First-principles data

* reaction Ru(cyclo[CCHCHCHCHCH])(tmm)* → Ru(tmm)* + cyclo[CCHCHCHCHCH]* on Ru(0001), tmm: trimethylenemethane: RPBE//rev-vdW-DF2 (remark: this method puts whole depositions too far uphill) reaction energy at infinite separation of the adsorbed species 0.52 eV
* Si(001)-(2×1):H surface, apart from the reacting sites, reaction SiHCl3(g) → SiHCl2* + Cl* (dissociative adsorption; SiHCl2 goes to the As atom and Cl to the Si atom) at the two atoms of one dimer (bare Si and bare As), surface cell area 2.36 nm²: r²SCAN+rVV10 Si-As internuclear distance across the new bond in the optimized product structure 2.35 Å, Cl-Si internuclear distance across the new bond in the optimized product structure 2.09 Å
* In-doped wurtzite AlN with In on 33.3% of cation sites, (0001) growth plane, 0% biaxial strain, disorder represented by a single quasi-random Al32In16N48 supercell: DFT-PBEsol (remark: the same calculation in r2SCAN+rVV10 missed its lab check) in-plane optical dielectric constant (perpendicular to c) 5.48, electronic dielectric constant along [0001] 5.75
* CpH adsorbed on Si-terminated CoSi2(111): rev-vdW-DF2 ΔE_ZPE upon adsorption 0.05 eV, Bader charge on the adsorbate (net) -1.18 e, ΔΦ upon adsorption (1 adsorbate per 1.12 nm²) -0.75 eV, highest harmonic wavenumber of the adsorbate 3068 1/cm
* amorphous multicomponent oxide with In, Ga and Zn cations in a mole ratio of 2:3:1, O atom (bonded to 1 In and 3 Ga; 2.76 Å from the defect) at an O vacancy holding one H (charge +1; as H on metal; the missing O was bonded to 1 In and 2 Ga; nearest metals Ga at 1.7 Å, In at 2.0 Å, Ga at 2.8 Å, Ga at 2.9 Å and Ga at 3.3 Å): DFT-r2SCAN (remark: such values missed their lab check; a learned potential made the glass) nuclear quadrupole coupling constant C_Q of ¹⁷O 3.46 MHz, quadrupole asymmetry parameter η 0.76
* low-density amorphous InGaZnO4 (4.75 g/cm³), Zn atom (bonded to 4 O; 2.89 Å from the defect) at interstitial H (charge +1; as a hydroxyl; nearest metals In at 2.5 Å, In at 2.6 Å, In at 2.7 Å, Zn at 2.9 Å and Ga at 3.2 Å): HSE06 on r²SCAN geometries (remark: such values missed their lab check; a learned potential made the glass) C_Q (e²qQ/h) of ⁶⁷Zn 34.2 MHz
* amorphous form of In2O3, O atom (neighbours In at 2.11 Å (which has 5 O), In at 2.12 Å (6 O), In at 2.13 Å (6 O), In at 2.34 Å (6 O)), defect-free, melt-quenched sample 3, broadened by 1 eV, energy scale aligned to the experimental peak of ZnO: r²SCAN with a full core hole (remark: not checked against measurements; a learned potential made the glass) cross section at the 1st of 4 maxima in the O K-edge NEXAFS spectrum 1.24 Mb, peak absorption cross section at the oxygen K edge (2nd peak out of 4) 0.80 Mb, maximum cross-section of the 3rd of 4 peaks in the O K-edge absorption spectrum 0.83 Mb, peak absorption cross section σ_peak at the oxygen K edge (4th peak out of 4) 0.29 Mb
* amorphous multicomponent oxide with In, Ga and Zn cations in a mole ratio of 1:3:6, O atom (bonded to 2 In and 2 Zn; 3.48 Å from the defect) at an O vacancy holding two H (charge 0; as two H on metals; the missing O was bonded to 1 Ga and 3 Zn; nearest metals Zn at 2.0 Å, Zn at 2.1 Å, Ga at 2.6 Å, Zn at 2.8 Å and Zn at 3.3 Å): LAK on r²SCAN geometries (remark: such values missed their lab check; a learned potential made the glass) nuclear quadrupole coupling constant C_Q of ¹⁷O 1.92 MHz
* bare RuAl (110) substrate, O atom (bonded to C, and to Ru of the surface; one of 2 alike) of intact adsorbed CoCp(CO)2, surface coverage 1.00 nm⁻²: r²SCAN on r²SCAN+rVV10 geometries O Bader charge (ground state) -1.14 e, Bader charge of O with the core hole (hole charge included) -0.76 e, gain in QTAIM electron population of the adsorbate due to the core hole (exaggerates the charge transfer) 0.88
* amorphous ternary oxide containing gallium and zinc in a mole ratio of 1 to 5, Zn atom (neighbours O at 1.93, 1.94, 1.94 and 2.13 Å; nearest metal Zn at 2.87 Å; 7.24 Å from the defect) at an O vacancy holding one H (charge 0; as H on metal; the missing O was bonded to 1 Ga and 2 Zn; nearest metals Zn at 1.8 Å, Zn at 2.1 Å, Zn at 2.7 Å, Zn at 2.8 Å and Ga at 2.8 Å): LAK on r²SCAN geometries (remark: not checked against measurements; a learned potential made the glass; the structure isn't a minimum in HSE06; the isotropic part lacks core polarization; this form is never the stable one in HSE06) a_iso(⁶⁷Zn) 5.9 MHz, principal value of A(⁶⁷Zn) with the smallest magnitude 4.9 MHz, intermediate-magnitude principal component of the zinc-67 hyperfine interaction 5.2 MHz, zinc-67 principal hyperfine parameter A of largest magnitude 7.6 MHz
* TiAs (space group P6_3/mmc, no. 194), r2SCAN-optimized geometry: PBEsol + Boltzmann transport with a constant mean free path (remark: the same calculation in r2SCAN missed its lab check) 1/(e·abs(mean RH)) at 295 K 2.65 ×10²² cm⁻³, Hall-effect mobility at 295 K per nm of carrier mean free path 0.954 cm² V⁻¹ s⁻¹
* Ga-doped polar orthorhombic Hf0.5Zr0.5O2 (Pca2₁) with Ga on 6.25% of cation sites and charge-compensating vacancies on 1.56% of O sites, Hf15Zr15Ga2O63 SQS supercell, one configuration, matched to the polar phase's (001) plane at +1% biaxial strain, own lowest-energy orientation: r²SCAN+rVV10 average AIM (Bader) charge of Ga 2.00 e, average AIM (Bader) charge of Hf 2.73 e, average AIM (Bader) charge of Zr 2.69 e, average AIM (Bader) charge of O -1.35 e
* a-Si3N4 surface bearing 4.3 NH2 groups and 4.3 NH groups per nm², reaction N-H* + HfCp(NMe2)3 → N-Hf(C5H5)(NMe2)2* + HNMe2 (HfCp(NMe2)3 = (cyclopentadienyl)tris(dimethylamido)hafnium) at a full inhibitor layer of 1,2,4-triazole (bound by triazole + NH2* → C2H2N3* + NH3; 3.4 per nm²), 1.16 nm² surface unit cell: HSE06-D3(BJ)//r²SCAN+rVV10 (remark: not checked against measurements; its edge-sharing tetrahedra may be unusually reactive; one patch of a glass that a learned potential made; the separated products may be too high; the slab has a lower form) reaction energy between isolated reactants and isolated products -0.25 eV
* SiBrCl3* → SiCl3* + Br* on the Si-terminated Mo5Si3(110) surface: optB88-vdW//rev-vdW-DF2 (remark: the same calculation in rev-vdW-DF2 missed its lab check; DFT didn't follow the whole path) barrier height from the adsorbed reactant to the transition state 0.39 eV, transition-state energy relative to the gas-phase reactant -0.16 eV
* Rh5Si3 (space group Pbam, no. 55), r2SCAN-relaxed structure, c < a < b: DFT-r2SCAN specific Sharvin conductance, (001) plane 0.438 ×10¹⁵ S/m², specific Sharvin conductance, (100) plane 0.441 ×10¹⁵ S/m², specific Sharvin conductance, (010) plane 0.319 ×10¹⁵ S/m², specific Sharvin conductance, (110) plane 0.410 ×10¹⁵ S/m², specific Sharvin conductance, (101) plane 0.435 ×10¹⁵ S/m², specific Sharvin conductance, (011) plane 0.430 ×10¹⁵ S/m²
* wurtzite AlN with 12.5% Be and 12.5% Hf on the cation sublattice, fully relaxed, single Al36Be6Hf6N48 SQS: DFT-r2SCAN (remark: the same calculation in r2SCAN+rVV10 missed its lab check) in-plane optical dielectric constant (perpendicular to c) 4.69, electronic dielectric constant along [0001] 4.94
* Ge(110) surface with each topmost Ge atom bonded to one H atom, etch step (*Ge)(*GeH)2GeH + HF(g) + NH3(g) → (*Ge)(*GeH)2GeF + H2(g) + NH3(g) (HF replacing H, with NH3 as the proton's relay), 1.36 nm² supercell: r²SCAN+rVV10 Ge–F distance of the newly created bond at the product geometry 1.78 Å
* gas-phase ion-pair formation e⁻ + Ta(NEt2) → Ta⁻ + NEt2⁺ (rearranged) + e⁻: r²SCAN-D4//ωB97X-D3(BJ) (remark: not checked against measurements; an atom's spin-orbit lowering may be too small) thermochemical threshold at 0 K 8.69 eV
* gas-phase dissociative ionization e⁻ + InMe2(dmae) → InMe2⁺ + dmae + 2 e⁻, dmae: 2-dimethylaminoethoxo: PBE0-D3(BJ)//ωB97X-D3(BJ) (remark: not checked against measurements) thermochemical threshold at 0 K 9.57 eV
* gaseous CrF4, name: chromium tetrafluoride: ωB97X-D3(BJ) energy of zero-point vibrations 0.259 eV, harmonic frequency of the softest vibrational mode 199 1/cm, maximum harmonic wavenumber ν̃_max 804 1/cm
* a free-standing (0001) film of 2 cation layers cut from wurtzite (P63mc) ZnO, 2×2 cell, with 1 × (O²⁻ added on the positive face and O²⁻ taken off on the negative face) per 36 Å² cell, faces named by its polarization as cut: r²SCAN on r²SCAN+rVV10 geometries (remark: not checked against measurements; the film left that phase as it relaxed, and what it became depends on the search; the phase may yet survive in DFT) surface excess energy per unit area relative to the parent crystal, averaged over both sides 0.785 J m⁻², energy relative to bulk wurtzite (P63mc) 442.7 meV per cation, vacuum level of the positively polarized surface relative to the negatively polarized surface 0.00 eV
* borophosphosilicate glass with three B and two P to 14 Si (modelled as Si28B6P4O75), one triplet O2 molecule, at one cell's bottleneck, in a ring of 7 Si, 1 B, 3 P and 11 O atoms, centred 2.42 Å from the nearest atom of the undisturbed glass, closest contact O to O 2.57 Å: transition-state theory on r²SCAN+rVV10 (remark: not checked against measurements; the glass is a bond-switching model; the search can miss sites where the gas takes an electron or reacts; uncertain by an order of magnitude or more; a real film may be far more permeable) decadic logarithm of the gas permeability coefficient in mol·m⁻¹·s⁻¹·Pa⁻¹ for that cell at infinite dilution and 25 °C -20.4, decadic logarithm of the gas permeability coefficient in mol·m⁻¹·s⁻¹·Pa⁻¹ for that cell at infinite dilution and 200 °C -18.3, decadic logarithm of the gas permeability coefficient in mol·m⁻¹·s⁻¹·Pa⁻¹ for that cell at infinite dilution and 400 °C -17.2, decadic logarithm of the gas permeability coefficient in mol·m⁻¹·s⁻¹·Pa⁻¹ for that cell at infinite dilution and 900 °C -15.9
* amorphous multicomponent oxide with In, Ga and Zn cations in a mole ratio of 2:2:1, O atom (bonded to 1 In, 1 Ga and 1 Zn; 3.88 Å from the defect) at interstitial H (charge +1; as a hydroxyl; nearest metals In at 2.5 Å, In at 2.7 Å, In at 2.7 Å, In at 2.7 Å and Zn at 2.7 Å): HSE06 on r²SCAN geometries (remark: such values missed their lab check; a learned potential made the glass; includes a lasting rearrangement of the glass) nuclear quadrupole coupling constant C_Q of ¹⁷O 4.71 MHz
* isolated neutral Ga–Pb atom pair, lowest state found, referenced to the free atoms: scalar-relativistic PBE0 (remark: not checked against measurements; lacks spin-orbit coupling, which matters here) E_int at R = 1.8 Å 5.198 eV, E_int at R = 2 Å 1.287 eV, E_int at R = 2.2 Å -0.756 eV, E_int at R = 2.4 Å -1.690 eV
* short-circuited SrMoO3/KNbO3/SrMoO3 (001) capacitor with a tetragonal P4mm film and SrO-terminated electrodes, 17-cation-layer film, NbO2 termination, SrMoO3 (cubic perovskite) strained to the film lattice, abrupt monodomain model: r²SCAN+rVV10 (remark: not checked against measurements; carriers spilled into the film in r2SCAN+rVV10, so barriers and fields reflect a pinned band edge, not the interface) out-of-plane polarization of the mid-film structure, evaluated at zero field 10.4 μC cm⁻²
* aqueous cleavage of the Si-O bond of Si(CH3)3-OSi(OH)3 (a cluster model of a silylated oxide or low-k film) by water (helped by ethylenediamine), 3 added explicit waters, c(etchant) = 1 mol/L, along the associative path: PBE0-D3(BJ)/SMD//B3LYP-D4 (remark: this method missed its lab check) complexation free energy at 25 °C (reactant complex minus separated reactants) -5.1 kJ/mol, Gibbs free energy of the first transition state (Si-O bond formation) relative to the separated reactants at 25 °C 89.4 kJ/mol, ΔG(separated reactants → intermediate adduct) at 25 °C 77.9 kJ/mol, ΔG‡(TS2) with respect to the separated reactants for Si–O bond scission at 25 °C 79.1 kJ/mol, relative Gibbs energy of the post-reaction complex (25 °C, separated reactants as zero) 9.9 kJ/mol
* layered hexagonal Al0.83Sc0.17N alloyed with Lu (12.5% of the cation sublattice), flat layers imposed, fully relaxed, single Al34Sc8Lu6N48 SQS: DFT (LDA) (remark: the same calculation in HSE06 missed its lab check) calculated electronic band gap (counting any defect levels) 1.64 eV
* product complex for the gas-phase ligand-exchange reaction MoO2F2 + Zn(C2H5)2 → MoO2(C2H5)F + Zn(C2H5)F, singlet spin state: ωB97M-V//ωB97X-D3(BJ) (remark: not checked against measurements) H(298 K) − ΣH(free reactants, 298 K) -92.7 kJ/mol
* ordered Hf0.5Zr0.5O2 (space group Pc, no. 7), substitutional La on the Zr site (La_Zr), polar orthorhombic phase, Hf and Zr in alternate (001) planes, charge +2, spin 3/2, about C1 symmetry, nucleus: O with 1 Hf at 2.09 Å, 1 O at 2.09 Å, 1 Zr at 2.14 Å and 1 La at 2.32 Å, 5.2 Å from the atom with the most spin: DD-PBE0 on HSE06 geometries (remark: a lower, rearranged state exists; the ground state is unsure; the defect's images may have set the spin's place) isotropic ¹⁷O hyperfine constant A_iso -18.1 MHz, ¹⁷O anisotropic HFCC A_aniso (A∥ = A_iso + 2A_aniso) -28.4 MHz, ¹⁷O quadrupolar coupling constant CQ -8.80 MHz, integrated spin magnetization in the atom's Voronoi volume 0.521 electrons
* wurtzite GaN with 8.33% Be and 8.33% Ge on the cation sublattice, fully relaxed, single Ga40Be4Ge4N48 SQS: r²SCAN+rVV10 (remark: this method missed its lab check) in-plane optical dielectric constant (perpendicular to c) 5.36, electronic dielectric constant along [0001] 5.55
* amorphous multicomponent oxide with In, Ga and Zn cations in a mole ratio of 2:1:2, Zn atom (bonded to 5 O at 1.96 to 2.46 Å), pristine structure from quench run 3: DFT-r2SCAN (remark: such values missed their lab check; a learned potential made the glass) C_Q (e²qQ/h) of ⁶⁷Zn 17.6 MHz, quadrupole asymmetry parameter η 0.70
* amorphous SiO2 surface with an OH density of 4.1 nm⁻², bis(tert-butylimido)bis(dimethylamido)molybdenum adsorbed on a full inhibitor layer of (dimethylamino)trimethylsilane (bound by SiMe3(NMe2) + H* → SiC3H9* + C2H7N; 2.8 per nm²), less one molecule per cell,, 1.45 nm² surface unit cell: transition-state theory on ωB97M-V//r²SCAN+rVV10 (remark: not checked against measurements; one patch of a glass that a learned potential made; the slab has a lower form; with estimated vibrations) lg(k_des/s⁻¹), molecular desorption, T = 150 °C 10.8, lg(k_des/s⁻¹), molecular desorption, T = 250 °C 12.5